First-principles data

| compound | space group | method | result |
|---|---|---|---|
| rhombohedral Au$_{2}$BaGa | R-3m | r2SCAN | mass density 9.714 g/cm^3; average nearest-neighbor distance 2.886 Å; lattice parameter a 4.544 Å; cell length c 17.23 Å; mean distance d$_{avg}$ of the 6 nearest atoms from the Au site 2.792 Å |
| trigonal AlGa$_{2}$N$_{2}$Sb | P3m1 | r2SCAN | mass density 5.310 g/cm^3; average nearest-neighbor distance 2.067 Å; lattice parameter a 3.130 Å; cell length c 11.66 Å; mean distance d$_{avg}$ of the 4 nearest atoms from the Sb site 3.037 Å |
| Sr4AsBiO | I4mm | r2SCAN | mass density 5.156 g/cm^3; average nearest-neighbor distance 2.790 Å; lattice parameter a 4.909 Å; cell length c 17.38 Å; mean distance d$_{avg}$ of the 13 nearest atoms from the As site 3.556 Å |
| orthorhombic LaNNi$_{2}$P | Cmcm | r2SCAN | mass density 7.295 g/cm^3; average nearest-neighbor distance 2.171 Å; lattice parameter a 3.640 Å; unit cell dimension b 11.18 Å; cell length c 6.743 Å; mean interatomic distance between phosphorus and its 6 nearest neighbouring atoms 2.318 Å |
| Ga7P2Bi2Sb3 | R3m | r2SCAN | mass density 5.825 g/cm^3; average nearest-neighbor distance 2.544 Å; lattice parameter a 4.247 Å; cell length c 72.98 Å; mean distance d$_{avg}$ of the 4 nearest atoms from the Bi site 2.683 Å |
| rhombohedral IrLiSSe | R3m | HSE06 | mass density 6.160 g/cm^3; average nearest-neighbor distance 2.338 Å; lattice parameter a 3.702 Å; cell length c 21.14 Å; d$_{avg}$ (Li site to first-shell neighbours) 2.260 Å |
| cubic Ag$_{2}$ScY | Fm-3m | r2SCAN | mass density 6.615 g/cm^3; average nearest-neighbor distance 3.055 Å; lattice parameter a 7.054 Å; mean distance d$_{avg}$ of the 8 nearest atoms from the Ag site 3.055 Å |
| cubic Lu$_{2}$O$_{7}$Pb$_{2}$ | Fd-3m | r2SCAN | mass density 9.889 g/cm^3; average nearest-neighbor distance 2.187 Å; lattice parameter a 10.56 Å; mean distance d$_{avg}$ of the 6 nearest atoms from the Pb site 2.150 Å |